Calculated properties

Compound & Symmetry & Theory & Result & experiment \\
\hline
rhombohedral ordered CdSe$_{0.2}$S$_{0.8}$ & R3m, No. 160 & AMSET without the carriers' screening of phonons (r²SCAN's bands fitted to HSE06's, with spin-orbit coupling) & Fröhlich scattering fraction for electrons in the impurity-free crystal at 900 K 96 %; n-type power factor anisotropy at 900 K (AMSET, best-axis peak over worst-axis value at the same doping) 1.1; maximum n-type power factor along the best axis at 900 K (AMSET) 4.5 μW/(cm K²); electrical conductivity σ calculated with AMSET for 10¹⁹ cm⁻³ electron doping at 900 K 76 S/cm; electron mobility at n = 10¹⁹ cm⁻³ and 900 K (AMSET) 48 cm²/(V s) & - \\
rhombohedral As1 Sb1 Zn1 & R3m, No. 160 & rev-vdW-DF2 & net magnetic moment μ 0.00 μ_B/atom & - \\
orthorhombic Ni$_3$Ge$_2$ (nickel germanide) & Pnma, No. 62 & r²SCAN & volume per atom 12.5 A^3/atom & - \\
InVO4 & Cmcm & r²SCAN & density 4.69 g/cm³; decomposition energy ΔE$_d$ (compound minus competing phases) -44 meV/atom; cohesive energy of the solid 5.35 eV per atom & InVO4 (phase not stated): density 4.61 g/cm³ (crystalline phase) \\